Q: What does PBEsol on r²SCAN geometries give for Au solute in hafnium(IV) carbide (space group Fm-3m, cubic) (chemical potentials bounded by the elemental phases or spontaneous vacancy formation, competing compounds not considered) (remark: the same calculation in r2SCAN missed its lab check; this route is in doubt)?
A: The equilibrium activation energy of diffusion by Hf vacancies, from its most stable site (Hf-rich) is 12.92 eV and the equilibrium activation energy of diffusion by Hf vacancies, from its most stable site (C-rich) is 9.27 eV.

Task: estimate the RPBE on r²SCAN geometries result for dissolved Zr in HfB2 (space group P6/mmm) (rich limits set by the pure elements or spontaneous vacancies, ignoring other compounds) (remark: the same calculation in r2SCAN missed its lab check; may not be converged with the cell's size; this route is in doubt).
Answer: equilibrium activation energy of diffusion by Hf vacancies, from its most stable site (Hf-rich) 10.69 eV and equilibrium activation energy of diffusion by Hf vacancies, from its most stable site (B-rich) 7.75 eV